Within r2SCAN, Pt2Cu3Al2 (R3m) is found to have a D(E) averaged from about 0.2 eV below to about 0.2 eV above E_F of 0.413 states/eV per atom.
the MgAgAs-type TmAuSn (110) surface (4.7 Å thick) was studied in LDA+U, where its D(E) averaged from about 0.2 eV below to about 0.2 eV above E_F equals 0.942 states/eV per atom, its degree of spin polarisation around E_F equals -2.93 % and its highest spin moment of any atom equals 1.012 μB.